compound	case	method	elastic strain energy [meV atom⁻¹]	average in-plane stress (tensile positive) [GPa]
enargite Cu3AsS4	biaxial ε∥ = +1.5%, (001) plane	PET-OMat-S (machine-learned potential)	4.024	2.264